Re(0001)/Si-terminated W₅Si₃(110) (W5Si3 structure) interface by r²SCAN+rVV10 => W_sep 4.35 J/m2, effective work of adhesion min(W_sep, 2γ_metal) 4.35 J/m2, wetting angle 69 deg, vertical distance across the interface 1.75 Å
cubic SrTl(100) on monoclinic As₂Se₃(010) by r²SCAN+rVV10 with HSE06 band edges (remark: this method failed a lab check: a barrier's change between two metals on one substrate) => φBn 0.88 eV, φBp 1.09 eV